Simulation summary

Cs2P2SO5 [Imm2] | PBEsol | atomic volume: 23.4 Å³/atom
YHf2Ir2 [Fmmm] | rMS-RPBEl | calculated E_gap: 0.00 eV
B5PAs2Sb2 [Imm2] | PET-OMat-S (machine-learned potential) | lowest Γ-point phonon frequency excluding acoustic modes (imaginary reported as negative): 96.49 1/cm
Al2SSe2 [I41md] | PET-OMat-S (machine-learned potential) | modulus of rigidity (Hill average): 19.05 GPa | Young's modulus E in the Hill approximation: 46.35 GPa | single-crystal elastic constant C11: 70.34 GPa | single-crystal elastic constant C12: 12.29 GPa | single-crystal elastic constant C13: 10.36 GPa | single-crystal elastic constant C33: 44.46 GPa
MgMn6Se5Te2 [R3m] | HSE06 (remark: not the ground state) | max. atomic spin moment ms: 4.644 μ_B
VS2 (vanadium(IV) sulfide) [R-3m], (0001) biaxial strain, ε = -1.6% | PBEsol+SOC | D(E) averaged from about 0.2 eV below to about 0.2 eV above EF: 0.692 states/eV per atom
ordered In0.5Al0.5N [P3m1], (11-20) biaxial strain, ε = +0.5% | r2SCAN | lattice constant a: 3.318 Å | c-axis lattice parameter: 5.484 Å | ρ_calc: 5.417 g cm⁻³ | avg. NN distance rNN: 1.954 Å | shortest In nearest-neighbour distance: 2.102 Å | first-shell In bond distance (max.): 2.192 Å
SrPdAg4 intermetallic [F-43m] | r²SCAN+SOC | atomic volume: 20.1 Å³/atom